First-principles data

- PtPd₂NiSi₄ (Pm), uniaxially strained by +3% along [010], zero transverse strain: PBEsol mean NN distance 2.387 angstrom, minimum first-shell distance around Pt 2.366 angstrom, d_max from Pt to its first coordination shell 2.874 angstrom
- Ni6Al7In2 (R3), +2.4% uniaxial strain along [1-100], other dimensions held: PBE mean NN distance 2.465 angstrom, minimum first-shell distance around Ni 2.425 angstrom, d_max from Ni to its first coordination shell 2.878 angstrom
- LaPbAlZrO₆ (F4̄3m), at the lattice parameters of LaPbAlTiO₆: r2SCAN mean NN distance 2.036 angstrom, average Zr-site bond length (6 nearest neighbors) 2.022 angstrom
- W₂MoReS₈ (Cm), +2% (100) biaxial strain, out-of-plane dimension fixed: PBE+D3(BJ) mean NN distance 2.405 angstrom, minimum first-shell distance around Mo 2.415 angstrom, d_max from Mo to its first coordination shell 2.424 angstrom
- Cu₂GaBS₄ (I4̄), at the lattice parameters of Cu₂GaBSe₄: PBEsol mean NN distance 2.171 angstrom, average distance from the S site to its first coordination shell 2.023 angstrom
- IrNi₇Ge₂Si₆ (Pm), +3% (001) biaxial strain, out-of-plane dimension fixed: PBE mean NN distance 2.352 angstrom, minimum first-shell distance around Ni 2.307 angstrom, d_max from Ni to its first coordination shell 2.927 angstrom
- MgZnIn₄O₈ (F4̄3m), -3% (001) biaxial strain, out-of-plane dimension fixed: PBE mean NN distance 2.045 angstrom, minimum first-shell distance around Mg 1.993 angstrom, d_max from Mg to its first coordination shell 1.993 angstrom
- MoNbN₂ (P6̄m2), applied [0001]–[112̄0] shear of +1.12%: PBEsol mean NN distance 2.152 angstrom, minimum first-shell distance around N 2.141 angstrom, d_max from N to its first coordination shell 2.193 angstrom
- BiSbS₃, 2D form, uniaxial ΔL/L0 = +1.5% along the in-plane direction orthogonal to a shortest lattice vector: PBEsol mean NN distance 2.724 angstrom, separation of the outermost nuclei along the surface normal 6.495 angstrom, minimum first-shell distance around Bi 2.712 angstrom, d_max from Bi to its first coordination shell 2.954 angstrom, in-plane strain perpendicular to the loading direction -0.394 %
- MnHfO₃ (R3c), +1.5% (0001) biaxial strain, out-of-plane dimension fixed: PBE mean NN distance 2.084 angstrom, minimum first-shell distance around Hf 2.072 angstrom, d_max from Hf to its first coordination shell 2.165 angstrom
- IrCu₃Al₈ (C222), +3% (010) biaxial strain, out-of-plane dimension fixed: r2SCAN mean NN distance 2.568 angstrom, minimum first-shell distance around Ir 2.503 angstrom, d_max from Ir to its first coordination shell 2.613 angstrom
- MgLaScO₄ (I4mm), at the lattice parameters of MgLaLuO₄: PBE mean NN distance 1.994 angstrom, average Sc-site bond length (5 nearest neighbors) 2.356 angstrom